Calculated properties

otherwise bare Si0.5Ge0.5(001)-2×1 surface, biaxially strained by −2.0% to match the in-plane lattice of Si, reaction SiH2* → SiH* + H* (decomposition of an adsorbed fragment; the group's H moves to a surface Ge atom that is bonded to its site) bridging neighbouring atoms of two dimers in one row (Si and Si), surface supercell of 2.36 nm² by r2SCAN+rVV10 (remark: this method missed its lab check on barriers; one random arrangement of the alloy; the reference surface relaxed to a lower form) → E_act 1.15 eV, reverse barrier 0.65 eV
clean Ru(0001), reaction [C4H11O3P]* + Ru(tmm)(CO)3 → [C4H11O3P]Ru(tmm)(CO)2* + CO (Ru(tmm)(CO)3 = tricarbonyl(trimethylenemethane)ruthenium) at a full inhibitor layer of butylphosphonic acid (bound by BuPO3H2 → PC4H10O3* + ½ H2; 5.7 per nm²), 1.57 nm² periodic slab, gas held at 10 Pa by transition-state theory on optB88-vdW//r2SCAN+rVV10 (remark: not checked against measurements; from a constrained structure, not a true saddle; the reference layer relaxed to a lower form; with estimated vibrations) → log10 of the first-order rate constant for reaction of the adsorbed species, in s⁻¹, at 250 °C -50.8
gaseous BH2(CF3), name: (trifluoromethyl)borane by ωB97X-D3(BJ) → B–H distance (center to ligand) 1.188 angstrom, d(B–C) 1.604 angstrom, C–B–H valence angle 118 deg, H–B–H angle 123 deg
cubic Al (space group Fm-3m), interstitial fluorine at an intrinsic stacking fault on the (111) plane by r2SCAN (VASP) → Bader charge of F at the lowest-energy site in the fault -1.1 e, d_min(F–Al) at the minimum-energy site in the fault 1.993 angstrom, fluorine Bader net charge away from the fault (bulk-like site) -1.1 e, smallest fluorine–aluminum separation well away from the fault 1.996 angstrom, relaxation volume far from the fault 13.2 Å3
dimerized Ge(100)-(2×1) with one terminal Ge-H bond per dimer atom, etch step (*Ge)2(*GeH)GeH + HF(g) → (*Ge)2GeHF + *GeH2 (HF breaking the Ge-Ge dimer bond), in-plane cell area of 1.28 nm² by HSE06-D3(BJ)//r2SCAN+rVV10 (remark: not checked against measurements) → E_ads of the reactant (negative if bound) -0.15 eV, energy of reaction (infinitely separated reactants to product) -0.22 eV
pristine (100) surface of TiN, reaction HfCp(OMe)3 → Hf(C5H5)(OMe)2* + OMe* (HfCp(OMe)3 = (cyclopentadienyl)trimethoxohafnium), supercell area of 1.16 nm² by optB88-vdW//r2SCAN+rVV10 (remark: not checked against measurements) → adsorbed-product state energy with respect to the isolated reactants -2.50 eV
polar orthorhombic (Pca21) ZrO2 with K on 6.25% of the cation sites and compensating vacancies on 4.69% of the O sites, stress-free, one quasi-random Zr30K2O61 cell by DFT-PBEsol (remark: not checked against measurements; a more distorted form of the stress-free polar phase is lower) → a 5.274 angstrom, unit-cell dimension along the b axis 5.037 angstrom, cell parameter c 5.129 angstrom
Al-O bond-breaking reaction in wet etching of Al silicate by aqueous NH3 (cluster model Al(OH)2(H2O)-OSi(OH)3), 1 M etchant, 3 more waters treated explicitly, bond from the metal to the incoming group forms first by LC-ωPBE-D3(BJ)/SMD//B3LYP-D4 (remark: this method missed its lab check; includes the metal's uptake of water; the metal may hold too few waters; forms with a further bridge, which can be much lower, were left out) → Gibbs free energy of the product complex relative to the separated reactants at 25 °C 4.6 kJ/mol
Si-alloyed polar Pca2₁ ZrO2 with Si on 6.25% of cation sites, film orientation (111), biaxial strain 0%, one Zr30Si2O64 SQS, switching path: uniform, polar ↔ spacer layer swap by DFT-PBEsol (remark: not checked against measurements) → polarisation switching barrier 13.6 meV per formula unit, relative energy of the reversed state (initial state = 0, dopants not redistributed) 0.0 meV per formula unit, half the switched polarization along c 42.0 μC/cm²
removal of NH2 from gaseous IrCl2(NH2) to leave IrCl2 by PBE0-D3(BJ)//ωB97X-D3(BJ) (remark: not checked against measurements) → D_0 2.70 eV
Ta2Se (space group P4/nmm), r2SCAN structure by LAK (remark: without dispersion, so weakly bound layers or chains may lie too far apart) → (ρ₀λ)_a, constant mean free path 17.8 ×10⁻¹⁶ Ω m², ρλ along the c axis at constant λ 41.4 ×10⁻¹⁶ Ω m², resistivity-mean free path product ρλ in the constant-λ approximation (from the orientationally averaged conductivity) 22.0 ×10⁻¹⁶ Ω m²
amorphous ternary oxide containing indium and zinc in a mole ratio of 1 to 2, O atom (neighbours Zn at 2.00 Å (which has 4 O), In at 2.08 Å (5 O), In at 2.10 Å (6 O), Zn at 2.39 Å (5 O); 2.55 Å from the defect) at an O vacancy holding two H (charge 0; as two H on metals; the missing O was bonded to 2 In and 2 Zn; nearest metals Zn at 1.9 Å, In at 2.1 Å, In at 2.2 Å, Zn at 3.0 Å and Zn at 3.3 Å) by HSE06 ΔSCF on r2SCAN geometries (remark: not checked against measurements; a learned potential made the glass) → O 1s core-level binding energy shift relative to the O average in the defect-free film -0.41 eV
a-SiO2 (4.1 OH/nm²), reaction Ru(PhEt)(Et-chd) → Ru(PhEt)* + Et-chd (with further changes of bonds; Ru(PhEt)(Et-chd) = (1-ethyl-1,4-cyclohexadiene)(ethylbenzene)ruthenium), 1.45 nm² periodic slab, gas held at 10 Pa by transition-state theory on ωB97M-V//r2SCAN+rVV10 (remark: r2SCAN+rVV10 missed its lab check on sticking probabilities; a higher saddle may lie on the way; a lower path may exist; one patch of a glass that a learned potential made; other bonds change too; the adsorbed and transition states count from slightly different forms of the surface; the adsorbed product is no minimum; the products lie above the transition state; the slab has a lower form) → log10 of the site-normalised net rate (s⁻¹) at 150 °C, parallel reactions not considered -6.9, log10 of the site-normalised net rate (s⁻¹) at 250 °C, parallel reactions not considered -5.7, log10 of the site-normalised net rate (s⁻¹) at 350 °C, parallel reactions not considered -5.1, log10 of the site-normalised net rate (s⁻¹) at 450 °C, parallel reactions not considered -4.7
polar Pca2₁ phase of Hf0.5Zr0.5O2 with 6.25 cat.% Y and compensating vacancies on 1.56% of O sites, biaxially strained (0%) (001) film, single Hf15Zr15Y2O63 SQS, coherent polarization reversal through the tetragonal structure by r2SCAN+rVV10 (remark: not checked against measurements) → polarisation switching barrier 47.5 meV per formula unit, relative energy of the reversed state (initial state = 0, dopants not redistributed) 16.5 meV per formula unit, half the switched polarization along c 48.6 μC/cm²
gas-phase ion-pair formation e⁻ + MoO2MeCl → MoO2Cl⁻ + CH3⁺ + e⁻ by CCSD(T)//ωB97X-D3(BJ) (remark: not checked against measurements; some of this molecule's thresholds have a large triples correction; a ground state's spin is unsure) → thermodynamic energy threshold E_thr at 0 K 10.37 eV
the aqueous cleavage of the Si-C bond of Si(OH)3-CH2SiH3 (a cluster model of SiC or SiCO) by HF2⁻, 4 further explicit waters, etchant at 1 mol/L, associative path by ωB97M-V/C-PCM//B3LYP-D4 (remark: this method missed its lab check; the change with temperature is unreliable) → log10 of the Eyring rate constant per bond (s⁻¹) at 80 °C and 1 M etchant -9.1